## K(NH3)2S (C2/c)
r²SCAN+rVV10 results
DOS(E_F): 0.00 per eV per atom